Calculated properties

a-SiO2 (4.1 OH/nm²), reaction O-H* + MoO2Br2 → O-MoO2Br* + HBr at a full inhibitor layer of bis(dimethylamino)dimethylsilane (bound by SiMe2(NMe2)2 + H* → SiC4H12N* + C2H7N; 2.1 per nm²), lateral cell area: 1.45 nm² | optB88-vdW//r²SCAN+rVV10 (remark: not checked against measurements; an unconfirmed saddle; one patch of a glass that a learned potential made; the slab has a lower form) | saddle-point energy relative to the isolated reactants: -0.03 eV | activation barrier from the adsorbed state: 0.80 eV | shift of the transition-state energy by the inhibitor, inhibited less uninhibited surface, each at its best site: -0.04 eV
bare tungsten(110), reaction Hf(OtBu)4 → Hf(OtBu)3* + OtBu* (Hf(OtBu)4 = tetrakis(tert-butoxo)hafnium) at a full inhibitor layer of (dimethylamino)trimethylsilane (bound by SiMe3(NMe2) → SiC5H14N* + ½ H2; 2.0 per nm²), lateral cell area: 1.48 nm² | optB88-vdW//r²SCAN+rVV10 (remark: not checked against measurements; from a constrained structure, not a true saddle; the inhibitors move aside, over an unknown barrier) | saddle-point energy relative to the isolated reactants: 2.90 eV | activation barrier from the adsorbed state: 3.98 eV | shift of the transition-state energy by the inhibitor, inhibited less uninhibited surface, each at its best site: 5.32 eV